PBE0-D3(BJ) run on gas-phase reaction SiMe3(OMe) → SiHMe3 + HCHO (remark: not checked against measurements) finished: one-step enthalpic barrier at 298 K = 300.4 kJ mol⁻¹, entropy change from reactants to transition state at 298 K and 1 bar, one step = -13 J/(mol K)
PBE0-D3(BJ) run on gas-phase reaction Co(EtCp)2 + HF → Co(EtCp)F + EtCpH (remark: not checked against measurements; a ground state's spin is unsure; the products need a change of spin; the barrier from the reactants' complex may be much higher) finished: ΔH‡ (298 K), one step, relative to separated reactants = 72.9 kJ mol⁻¹, entropy change from separated reactants to the transition state of one step (298 K, 1 bar) = -131 J/(mol K)
ωB97M-V//PBE0-D3(BJ) run on gas-phase reaction AlMeCl2 + HF → AlFCl2 + CH4 (remark: not checked against measurements; the reactants first form a complex; the barrier from the reactants' complex may be much higher) finished: ΔH‡ (298 K), one step, relative to separated reactants = -18.1 kJ mol⁻¹, Δ‡G (one step, 298 K, 1 bar, from separated reactants) = 25 kJ mol⁻¹, Δ‡G (one step, 500 K, 1 bar, from separated reactants) = 54 kJ mol⁻¹, Δ‡G (one step, 700 K, 1 bar, from separated reactants) = 84 kJ mol⁻¹
PW6B95-D3(BJ)//ωB97X-D3(BJ) run on the gas-phase protolysis Ir(C2H4)2Cp + CH3OH → Ir(C2H4)2(CH3O) + CpH (remark: the same calculation in ωB97M-V missed its lab check on activation energies; the saddle lies below the separated products) finished: enthalpic barrier at 298 K from infinitely separated reactants along the singlet reaction path = 124.0 kJ mol⁻¹
ωB97M-V//ωB97X-D3(BJ) run on the gas-phase oxidative addition MoCl4 + NH3 → MoH(NH2)Cl4 (remark: this method missed its lab check on activation energies) finished: activation enthalpy at 298 K relative to the separated reactants on the triplet surface = 266.2 kJ mol⁻¹
ωB97M-V run on gas-phase reaction RuCpEt(CO)2 + SiH4 → RuCpH(CO)2 + SiH3Et (remark: not checked against measurements; the program warned about an electronic state; oxidative addition wasn't searched) finished: ΔH‡ (298 K), one step, relative to separated reactants = 300.0 kJ mol⁻¹, Δ‡G (one step, 298 K, 1 bar, from separated reactants) = 344 kJ mol⁻¹, Δ‡G (one step, 500 K, 1 bar, from separated reactants) = 375 kJ mol⁻¹, Δ‡G (one step, 700 K, 1 bar, from separated reactants) = 406 kJ mol⁻¹, entropy change from separated reactants to the transition state of one step (298 K, 1 bar) = -149 J/(mol K)
r2SCAN-D4//ωB97X-D3(BJ) run on gas-phase reaction CoCp(CO)2 + Si(NH2)4 → Co(NH2)(CO)2 + Si(NH2)3(cyclo[CHCHCHCHCH]), second reactant: a molecular model of an amino group; surface modeled: silicon nitride (remark: not checked against measurements; the saddle lies below the separated products; another of the model's groups binds in the highest saddle, which may lie too low) finished: activation enthalpy at 298 K relative to the separated reactants on the triplet surface = 196.5 kJ mol⁻¹
r2SCAN-D4//PBE0-D3(BJ) run on gas-phase reaction SnMe(NMe2)3 + H2O → SnMe(NMe2)2(OH) + HNMe2 (remark: not checked against measurements; the barrier from the reactants' complex may be much higher) finished: ΔH‡ (298 K), one step, relative to separated reactants = -15.6 kJ mol⁻¹
r2SCAN-D4//PBE0-D3(BJ) run on the gas-phase reaction WO2I2 + NH3 → WO2I(NH2) + HI (remark: not checked against measurements; the barrier from the reactants' complex may be much higher) finished: ΔH‡ (298 K), one step, relative to separated reactants = 56.0 kJ mol⁻¹
CCSD(T)//ωB97X-D3(BJ) run on addition MoO2Br2(g) + HCl(g) → MoO(OH)Br2Cl(g) (remark: not checked against measurements; part of the path wasn't followed, so the barrier may be higher; its basis overbinds saddles with such heavy atoms, so the barrier is probably too low) finished: enthalpic barrier at 298 K from infinitely separated reactants along the singlet reaction path = 68.3 kJ mol⁻¹
CCSD(T)//PBE0-D3(BJ) run on the gas-phase reaction Al(CH3O)I2 → AlHI2 + HCHO (remark: the same calculation in ωB97M-V missed its lab check on main-group barriers; the saddle lies below the separated products) finished: enthalpy barrier at 298 K for one step = 186.7 kJ mol⁻¹
PBE0-D3(BJ) run on the gas-phase reaction W(NEtMe)5 → W(NHMe)(NEtMe)4 + C2H4 (remark: not checked against measurements) finished: one-step enthalpic barrier at 298 K = 227.0 kJ mol⁻¹, entropy change from reactants to transition state at 298 K and 1 bar, one step = -4 J/(mol K)
ωB97M-V//ωB97X-D3(BJ) run on the gas-phase abstraction Zn(C2H5)2 + H → Zn(CH3CH)(C2H5) + H2 (remark: this method missed its lab check on activation energies) finished: activation enthalpy ΔH‡ at 298 K for the doublet pathway from isolated reactants = 20.7 kJ mol⁻¹
r2SCAN-D4//PBE0-D3(BJ) run on gas-phase reaction BMe2(NEtMe) → BHMe2 + MeN=CHMe (remark: not checked against measurements) finished: one-step enthalpic barrier at 298 K = 215.2 kJ mol⁻¹
r2SCAN-D4//ωB97X-D3(BJ) run on gas-phase reaction Ru(C2H5)Cp(CO)2 + cyclo[OSiH2OSiH2OSiH2OSiH2] → Ru(OSiH2OSiH2OSiH2OSiH2CH2CH3)Cp(CO)2, second reactant: a molecular model of a siloxane ring of four Si; surface modeled: silica (remark: not checked against measurements; part of the path wasn't followed, so the barrier may be higher) finished: enthalpic barrier at 298 K from infinitely separated reactants along the singlet reaction path = 243.8 kJ mol⁻¹
ωB97M-V//ωB97X-D3(BJ) run on the gas-phase abstraction Ir(EtCp)(chd) + H → Ir(cyclo[C(CHCH3)CHCHCHCH])(chd) + H2, chd: 1,3-cyclohexadiene (remark: this method missed its lab check on activation energies) finished: activation enthalpy ΔH‡ at 298 K for the doublet pathway from isolated reactants = 23.6 kJ mol⁻¹
r2SCAN-D4//PBE0-D3(BJ) run on gas-phase reaction GeH3(OiPr) → GeH3(OH) + propene (remark: not checked against measurements) finished: one-step enthalpic barrier at 298 K = 232.2 kJ mol⁻¹
r2SCAN-D4//PBE0-D3(BJ) run on the gas-phase reaction Co(MeCp)(CO)2 + NH3 → Co(NH2)(CO)2 + MeCpH (remark: not checked against measurements; the saddle lies below the separated products; the products need a change of spin; the barrier from the reactants' complex may be much higher) finished: ΔH‡ (298 K), one step, relative to separated reactants = 167.7 kJ mol⁻¹
ωB97M(2)//PBE0-D3(BJ) run on gas-phase reaction BH2OH → BHO + H2 (remark: the same calculation in ωB97M-V missed its lab check on main-group barriers) finished: enthalpy barrier at 298 K for one step = 234.4 kJ mol⁻¹
ωB97M-V//ωB97X-D3(BJ) run on MoOCl4 + CO → MoCl4 + CO2 (O transfer, gas phase) (remark: this method missed its lab check on activation energies; a far lower saddle may exist) finished: enthalpic barrier at 298 K from infinitely separated reactants along the singlet reaction path = 163.5 kJ mol⁻¹
CCSD(T)//PBE0-D3(BJ) run on the gas-phase reaction SeH(OMe) → Se + MeOH (remark: not checked against measurements; the products need a change of spin) finished: one-step enthalpic barrier at 298 K = 162.9 kJ mol⁻¹
PW6B95-D3(BJ)//ωB97X-D3(BJ) run on the gas-phase ligand exchange ZnCl2 + SiH2Cl2 → ZnHCl + SiHCl3 (remark: not checked against measurements) finished: enthalpic barrier at 298 K from infinitely separated reactants along the singlet reaction path = 73.1 kJ mol⁻¹
ωB97M-V//PBE0-D3(BJ) run on the gas-phase reaction Rh(acac)3 + HF → RhF(acac)2 + Hacac, acac: acetylacetonato (remark: not checked against measurements; the saddle lies below the separated products; the barrier from the reactants' complex may be much higher) finished: ΔH‡ (298 K), one step, relative to separated reactants = 93.0 kJ mol⁻¹, Δ‡G (one step, 298 K, 1 bar, from separated reactants) = 131 kJ mol⁻¹, Δ‡G (one step, 500 K, 1 bar, from separated reactants) = 158 kJ mol⁻¹, Δ‡G (one step, 700 K, 1 bar, from separated reactants) = 185 kJ mol⁻¹
ωB97M(2)//PBE0-D3(BJ) run on gas-phase reaction Mo(OEt)4 → Mo(OH)(OEt)3 + C2H4 (remark: not checked against measurements) finished: one-step enthalpic barrier at 298 K = 257.2 kJ mol⁻¹
ωB97M(2)//PBE0-D3(BJ) run on gas-phase reaction BiH2(NiPr2) → BiH2(NHiPr) + propene (remark: not checked against measurements) finished: one-step enthalpic barrier at 298 K = 253.1 kJ mol⁻¹
ωB97M(2)//PBE0-D3(BJ) run on the gas-phase reaction SiH2(NMe2)2 → Si(NMe2)2 + H2 (remark: the same calculation in ωB97M-V missed its lab check) finished: one-step enthalpic barrier at 298 K = 309.8 kJ mol⁻¹
ωB97M-V//PBE0-D3(BJ) run on gas-phase reaction Hf(iBu)(OMe)3 → HfH(OMe)3 + Me2C=CH2 (remark: not checked against measurements) finished: one-step enthalpic barrier at 298 K = 132.4 kJ mol⁻¹, one-step free-energy barrier, ΔG‡, at T = 298 K and p = 1 bar = 134 kJ mol⁻¹, one-step free-energy barrier, ΔG‡, at T = 500 K and p = 1 bar = 135 kJ mol⁻¹, one-step free-energy barrier, ΔG‡, at T = 700 K and p = 1 bar = 136 kJ mol⁻¹
CCSD(T)//PBE0-D3(BJ) run on gas-phase reaction AsH2(NEtMe) → AsH2(NHMe) + C2H4 (remark: not checked against measurements) finished: one-step enthalpic barrier at 298 K = 270.6 kJ mol⁻¹
PW6B95-D3(BJ)//ωB97X-D3(BJ) run on addition MoO2Br2(g) + CH4(g) → Mo(CH3O)(OH)Br2(g) (remark: not checked against measurements) finished: enthalpic barrier at 298 K from infinitely separated reactants along the singlet reaction path = 325.8 kJ mol⁻¹
ωB97M-V//ωB97X-D3(BJ) run on gas-phase protolysis Si(CH3)3(N(CH3)2) + HI → SiI(CH3)2(N(CH3)2) + CH4 (remark: this method missed its lab check on activation energies) finished: enthalpic barrier at 298 K from infinitely separated reactants along the singlet reaction path = 107.0 kJ mol⁻¹
r2SCAN-D4//ωB97X-D3(BJ) run on gas-phase reaction CH3CH2SH + cyclo[CH2SiH2CH2SiH2] → CH3CH2SSiH2CH2SiH2CH3, second reactant: a molecular model of a carbosilane ring of two Si; surface modeled: a low-k organosilicate (remark: not checked against measurements) finished: enthalpic barrier at 298 K from infinitely separated reactants along the singlet reaction path = 143.0 kJ mol⁻¹
rev-vdW-DF2//PBE0-D3(BJ) run on gas-phase reaction Cu(iPr-amd) → CuH + CH3CH(CH3)NC(CH3)NC(CH3)CH3, iPr-amd: N,N'-diisopropylacetamidinate (remark: the same calculation in ωB97M-V missed its lab check on main-group barriers; the saddle lies below the separated products) finished: enthalpy barrier at 298 K for one step = 30.6 kJ mol⁻¹